Within HSE06, the Li<sub>i</sub>-Li<sub>Ga</sub> complex in wurtzite gallium nitride (charge 0, spin 1/2, about Cs symmetry, nucleus: Ga with 4 N at 1.91 to 1.97 Å and 1 Li at 2.62 Å, 1.97 Å from the atom with the most spin, mean of 2 alike) is found to have a ⁶⁹Ga quadrupole coupling constant of 21.4 MHz, an EFG asymmetry parameter η of 0.40, a net spin within the atom's Voronoi cell of -0.005 electrons, a local s-channel spin population (PAW-sphere projection) of -0.005 electrons, a l = 1 component of the spin population in the atom's PAW sphere of -0.008 electrons and a d-orbital spin population in the atom's PAW sphere of 0.009 electrons.
Within HSE06, the In<sub>Ga</sub>-Ca<sub>Ga</sub> complex in beta-gallium oxide (charge +1, spin 1, on the Ga site with 6 O at a mean 2.00 Å and the Ga site with 6 O at a mean 2.00 Å, about C1 symmetry, nucleus: Ga with 6 O at 1.93 to 2.07 Å, 5.26 Å from the atom with the most spin) is found to have a ⁶⁹Ga quadrupole coupling constant of 16.2 MHz, an EFG asymmetry parameter η of 0.74, a net spin within the atom's Voronoi cell of -0.005 electrons, a local s-channel spin population (PAW-sphere projection) of -0.003 electrons and a l = 1 component of the spin population in the atom's PAW sphere of -0.005 electrons.